Calculations on Hf2Zn3Ga (Fmmm, No. 69) with vdW-DF3-opt1 yield a density of states within about 0.4 eV of the Fermi level of 0.460 states/eV per atom.

With DFT (r2SCAN), we obtain for Zr-site Ti (Ti_Zr) in ZrNbSi2As2 (P4mm, No. 99) (sublattice concentration 1/4) a substitution energy of 0.6 eV.

With DFT (r2SCAN), we obtain for Se-site Sb (Sb_Se) in ordered MgSe0.5Te0.5 (P4/mmm, No. 123) (6.25% Sb substitution) a lattice constant a of 4.062 Å, a lattice constant c of 5.757 Å, a mean distance from the doped site to its 6 nearest neighbours of 3.041 Å and a change in volume per atom of 0.925 %.

Calculations on ordered Cs0.75Rb0.25Br (I4/mmm, No. 139) with DFT (r2SCAN) yield a lattice constant a of 7.235 Å and a lattice constant c of 14.45 Å.

Calculations on a (100)-oriented ordered ZnS0.4Te0.6 surface (I-4m2, No. 119) (film thickness 4.1 Å) with hybrid DFT (HSE06) yield a mean distance to the nearest neighbour of 2.420 Å, a distance between the film's outermost nuclei of 3.921 Å and a shortest distance between two atoms of 2.244 Å.

With TASK, we obtain for a (110)-oriented CuGeNO surface (Pmc21, No. 26) (film thickness 8.4 Å) a work function of 5.3 eV.

With DFT-PBEsol, we obtain for the (001) surface of NaAlSe2 (C2/m) (5.6 Å film) an electron affinity of 3.9 eV.

Calculations on Mn substituting for Cu (next to 10 Cu and 2 Ni) in NiCu8 (I4/mmm) (1 in 24) with DFT-PBEsol yield a density of states within about 0.4 eV of the Fermi level of 0.379 states/eV per atom, a spin polarisation near the Fermi level of -3.48 %, a net spin moment of the cell of 3.919 μB and a largest spin moment on one atom of 3.405 μB.